Simulation summary

pyrochlore Sc2Si2O7 (space group Fd-3m), Ni on Sc's site | r2SCAN with HSE06 band edges | ZPL of the conduction-band-to-defect transition (initial charge state 0): 4.32 eV | Franck–Condon relaxation energy on electron trapping by the 0 charge state: 0.74 eV | avg. phonon energy (e⁻ capture at q = 0): 79 meV | lower bound on the Huang–Rhys factor S for electron capture in charge state 0: 9.4 | classical barrier for nonradiative electron capture in the 0 charge state: 4.32 eV | luminescence band maximum for radiative capture of an electron by the defect with charge 0: 3.58 eV
ferroelectric SrBi2Ta2O9, Ta monovacancy (VTa), Δμ at the growth limit of lowest defect ΔH_f | r2SCAN with HSE06 band edges | formation energy (charge +1, Fermi level at VBM): 5.41 eV | formation energy (charge 0, Fermi level at VBM): 6.21 eV | formation energy (charge -1, Fermi level at VBM): 7.57 eV | formation energy (charge -2, Fermi level at VBM): 9.13 eV | formation energy (charge -5, Fermi level at VBM): 14.52 eV
CsK2Sb (space group Fm-3m), Fe on K's site, in the growth that favours it most | r2SCAN+rVV10 with HSE06 band edges | defect formation energy at mid-gap: 2.67 eV
hexagonal Sr3Ta6Si4O26 (space group P-62m), Sm substitutional on Sr (SmSr) | hybrid DFT (HSE06) (remark: 4f levels left out) | (+1/0) CTL above the VBM: 4.71 eV | (+1/0) CTL below the CBM: 0.00 eV
tetragonal Np2Co2In (100) surface (space group P4/mbm), Np termination above Co | DFT (r2SCAN) | half the trace of the surface stress tensor (tensile positive): 0.6 N/m
triclinic BaSi7P10 (space group P1), Si self-interstitial (Si_i) | r2SCAN with HSE06 band edges (remark: further charges may be stable) | (+2/+1) CTL above the VBM: 1.27 eV | (+2/+1) CTL below the CBM: 0.11 eV | (+1/0) CTL above the VBM: 1.35 eV | (+1/0) CTL below the CBM: 0.03 eV
stannite Ag2CdGeSe4, Ag monovacancy (VAg), Δμ at the growth limit of lowest defect ΔH_f | r2SCAN+rVV10 with HSE06 band edges | formation energy (charge +1, Fermi level at VBM): 0.98 eV | formation energy (charge 0, Fermi level at VBM): 0.50 eV | formation energy (charge -1, Fermi level at VBM): 0.55 eV
orthorhombic Sr3Al2Ge2 (011) surface (space group Immm), half a layer of Sr termination above Sr and Ge | DFT (r2SCAN) | workfunction: 2.7 eV
Mg3BN3 (space group P4/mmm), Li on Mg's site, site 2h at 0.5 0.5 0.26 | hybrid DFT (HSE06) (remark: further charges may be stable) | (0/-1) CTL above the VBM: 0.38 eV | (0/-1) CTL below the CBM: 0.89 eV
Sr3Ga4O9 (space group P-1), La on Sr's site, site 2i at 0.06 0.05 0.19, in the growth that favours it most | r2SCAN with HSE06 band edges (remark: further charges may be stable) | defect formation energy at mid-gap: -0.97 eV
orthorhombic DySBr (001) surface (space group Pmmn), Br termination above Dy, from the bulk band edges | hybrid DFT (HSE06) (remark: 4f levels left out) | E_vac − E_VBM: 7.5 eV
ZnS, Cl migration by the interstitial mechanism, zinc-blende, charge -1 | DFT (r2SCAN) (remark: this method missed its lab check) | migration energy E_m for 3D transport: 0.44 eV
monoclinic MnSb2S4 (space group C2/m), neutral S vacancy, site 4i at 0.01 0 0.17, S-rich | r2SCAN+rVV10 | formation enthalpy: 2.0 eV
hexagonal Cu5Si (0001) surface (space group P-62m), 3 Cu termination above Cu2Si | DFT (r2SCAN) | workfunction: 5.0 eV
monoclinic Ba3S4I2 (space group C2/c), Ba monovacancy (VBa), Wyckoff 4e, x = 0, y = 0.18, z = 0.25, equilibrated with the competing phases the compound would decompose into | r2SCAN+rVV10 with HSE06 band edges (remark: further charges may be stable) | formation energy (charge +1, Fermi level at VBM): 1.76 eV | formation energy (charge 0, Fermi level at VBM): 2.13 eV | formation energy (charge -1, Fermi level at VBM): 2.88 eV | formation energy (charge -2, Fermi level at VBM): 4.08 eV
monoclinic ordered AgAlTe1.5S0.5 (11-1) surface (space group C2), Ag termination above Te, from the bulk band edges | r2SCAN+rVV10 | E_vac − E_VBM: 5.6 eV